{"formula": "adsorbate-free Ge(001)-(2×1)", "case": "reaction AsH2C(CH3)3(g) → AsHC(CH3)3* + H* (dissociative adsorption) at neighbouring atoms of two dimers in one row (bare Ge and bare Ge), 2.56 nm² surface cell", "xc": "transition-state theory on rev-vdW-DF2//r2SCAN+rVV10", "remark": "r2SCAN+rVV10 missed its lab check on barriers", "log10[k(300 °C)/s⁻¹], starting from the adsorbed state": 8.1, "log10[k(400 °C)/s⁻¹], starting from the adsorbed state": 8.8, "log10[k(500 °C)/s⁻¹], starting from the adsorbed state": 9.3}
{"formula": "α-cristobalite SiO2(101) with 4.9 single silanols per nm²", "case": "reaction O-H* + AlHMe2 → O-AlMe2* + H2 (first ligand exchange), 1.63 nm² cell", "xc": "transition-state theory on HSE06-D3(BJ)//r2SCAN+rVV10", "remark": "r2SCAN+rVV10 missed its lab check on barriers", "base-10 log of the elementary-step rate constant, in s⁻¹, from the adsorbed initial state at 100 °C": 4.5, "base-10 log of the elementary-step rate constant, in s⁻¹, from the adsorbed initial state at 200 °C": 6.3, "base-10 log of the elementary-step rate constant, in s⁻¹, from the adsorbed initial state at 300 °C": 7.4, "base-10 log of the elementary-step rate constant, in s⁻¹, from the adsorbed initial state at 400 °C": 8.2}
{"formula": "otherwise bare Si(001)-(2×1)", "case": "reaction Si2H5* → SiH(SiH3)* + H* (decomposition of an adsorbed fragment; the group's H moves to a surface Si atom that is two bonds from its site, and its Si atom bonds to a surface Si atom that is two bonds from its site) at the two atoms of one dimer (Si-Si2H5 and Si-H), 2.36 nm² surface cell", "xc": "transition-state theory on r2SCAN+rVV10", "remark": "this method missed its lab check on barriers; a bare dimer is flat rather than buckled in some state; a lower path may exist; other bonds change too", "decadic logarithm of the kinetic constant for passing over the barrier, k in s⁻¹, at 400 °C": 6.8, "decadic logarithm of the kinetic constant for passing over the barrier, k in s⁻¹, at 600 °C": 8.5, "decadic logarithm of the kinetic constant for passing over the barrier, k in s⁻¹, at 800 °C": 9.6, "decadic logarithm of the kinetic constant for passing over the barrier, k in s⁻¹, at 1000 °C": 10.3}
{"formula": "H-passivated Si(001)-(2×1) with −1.5% biaxial in-plane strain", "case": "reaction C (second layer) + Si (top layer) → C (top layer) + Si (second layer) (direct exchange between the top two layers; the two bonded atoms swap places directly, with no adatom or vacancy to help), 2.29 nm² surface cell", "xc": "transition-state theory on HSE06-D3(BJ)//r2SCAN+rVV10 with a ωB97M-V cluster correction", "remark": "not checked against measurements; a spin crossing wasn't calculated; a structure isn't fully relaxed; its electronic state is in doubt", "decadic logarithm of the kinetic constant for passing over the barrier, k in s⁻¹, at 400 °C": -10.9, "decadic logarithm of the kinetic constant for passing over the barrier, k in s⁻¹, at 600 °C": -5.3, "decadic logarithm of the kinetic constant for passing over the barrier, k in s⁻¹, at 800 °C": -1.7, "decadic logarithm of the kinetic constant for passing over the barrier, k in s⁻¹, at 1000 °C": 0.7}
{"formula": "otherwise clean pseudomorphic Si0.5Ge0.5(001)-2×1 on Si (−2.0% in-plane strain)", "case": "reaction H* + H* → H2(g) (recombinative desorption) at neighbouring atoms of two dimers in one row (Ge-H and Ge-H), 2.36 nm² surface cell", "xc": "transition-state theory on rev-vdW-DF2//r2SCAN+rVV10", "remark": "r2SCAN+rVV10 missed its lab check on barriers; a state with two lone dangling bonds may have a lower, spin-polarized form; one random arrangement of the alloy", "decadic logarithm of the kinetic constant for passing over the barrier, k in s⁻¹, at 400 °C": 5.0, "decadic logarithm of the kinetic constant for passing over the barrier, k in s⁻¹, at 600 °C": 6.9, "decadic logarithm of the kinetic constant for passing over the barrier, k in s⁻¹, at 800 °C": 8.1, "decadic logarithm of the kinetic constant for passing over the barrier, k in s⁻¹, at 1000 °C": 8.9}
{"formula": "(0001)-oriented β-Si3N4 covered by OH and NH species at respective areal densities of 6.0 and 6.0 per nm²", "case": "etch step (*N)2(*NH)Si(OH) + HF(g) + HF(g) → (*N)2SiF(OH)···*NH2 + HF(g) (HF adding across the Si-N back bond (to *NH), with a second HF as the proton's relay), 1.50 nm² surface cell", "xc": "transition-state theory on HSE06-D3(BJ)//r2SCAN+rVV10 with a ωB97M-V cluster correction", "remark": "r2SCAN+rVV10 missed its lab check on barriers; a higher saddle may lie on the way; the products lie above the transition state; the surface is metastable, as it has a lower form", "log base 10 of the per-second reaction rate constant of the adsorbed species at 25 °C": -5.1, "log base 10 of the per-second reaction rate constant of the adsorbed species at 250 °C": 2.2, "log base 10 of the per-second reaction rate constant of the adsorbed species at 600 °C": 6.0}
{"formula": "Si(001)-(2×1) with spectator H adatoms and a single Ga atom buried directly below the reaction site", "case": "reaction Si2H6(g) → SiH3* + SiH3* (dissociative adsorption) at the two atoms of one dimer (bare Si and bare Si), 2.36 nm² surface cell", "xc": "transition-state theory on r2SCAN+rVV10", "remark": "this method missed its lab check on barriers", "log10[k(800 °C)/s⁻¹], starting from the adsorbed state": 10.5, "log10[k(1000 °C)/s⁻¹], starting from the adsorbed state": 10.8}
{"formula": "(0001)-oriented Ru surface carrying 25% of a monolayer of O in hcp hollows with 2×2 ordering", "case": "reaction Ru(EtCp)2 → C14H17Ru* + H* (dissociative adsorption), 1.01 nm² surface cell", "xc": "transition-state theory on rev-vdW-DF2//r2SCAN+rVV10", "remark": "r2SCAN+rVV10 missed its lab check on barriers", "log10[k(100 °C)/s⁻¹], starting from the adsorbed state": 0.9, "log10[k(200 °C)/s⁻¹], starting from the adsorbed state": 3.3, "log10[k(300 °C)/s⁻¹], starting from the adsorbed state": 4.9, "log10[k(400 °C)/s⁻¹], starting from the adsorbed state": 6.0}
{"formula": "GaAs(001)-β2(2×4), clean", "case": "reaction PH2C(CH3)3(g) → PHC(CH3)3* + H* (dissociative adsorption; PHC(CH3)3 goes to the Ga atom and H to the As atom) at a threefold atom at the trench's edge and the dimer atom that it bears (bare Ga and bare As), 2.55 nm² surface cell", "xc": "transition-state theory on HSE06-D3(BJ)//r2SCAN+rVV10", "remark": "r2SCAN+rVV10 missed its lab check on barriers", "log10[k(400 °C)/s⁻¹], starting from the adsorbed state": 3.2, "log10[k(550 °C)/s⁻¹], starting from the adsorbed state": 5.0, "log10[k(700 °C)/s⁻¹], starting from the adsorbed state": 6.2}
{"formula": "Al0.25Ga0.75N (10-10) surface, otherwise clean", "case": "reaction Mg(C5H5)2(g) + NH2* → NH(MgC5H5)* + C5H6(g) (exchange with a surface group; the two bonds swap partners) at a surface Ga atom, N-H at a neighbouring site, 1.29 nm² periodic surface cell", "xc": "transition-state theory on r2SCAN+rVV10", "remark": "not checked against measurements; a higher saddle may lie on the way; crowded by its periodic images; one random arrangement of the alloy; the saddle covers only a later part of the step", "lg(k/s⁻¹), path start → TS, at 700 °C": 4.9, "lg(k/s⁻¹), path start → TS, at 900 °C": 6.3, "lg(k/s⁻¹), path start → TS, at 1100 °C": 7.3}
{"formula": "otherwise H-covered AlN(0001)", "case": "reaction NH2* + H* → NH3(g) (recombinative desorption) at two neighbouring top atoms (Al-NH2 and Al-H), H on three top atoms in four, 1.00 nm² cell", "xc": "transition-state theory on rev-vdW-DF2//r2SCAN+rVV10", "remark": "r2SCAN+rVV10 missed its lab check on barriers; the path was followed in a higher electronic state; the products lie above the transition state; the surface rearranged as it relaxed", "barrier-crossing rate constant at 1100 °C expressed as log10(k/s⁻¹)": 5.3, "barrier-crossing rate constant at 1350 °C expressed as log10(k/s⁻¹)": 6.6, "barrier-crossing rate constant at 1600 °C expressed as log10(k/s⁻¹)": 7.6}
{"formula": "clean iridium (111) surface", "case": "reaction Cu(acac)2 → Cu(acac)* + acac* (dissociative adsorption), 1.02 nm² surface cell", "xc": "transition-state theory on r2SCAN+rVV10", "remark": "this method missed its lab check on barriers; a higher saddle may lie on the way; a lower path may exist; crowded by its periodic images; the saddle covers only a later part of the step", "lg(k/s⁻¹), path start → TS, at 100 °C": 11.4, "lg(k/s⁻¹), path start → TS, at 200 °C": 11.6, "lg(k/s⁻¹), path start → TS, at 300 °C": 11.8, "lg(k/s⁻¹), path start → TS, at 400 °C": 11.9}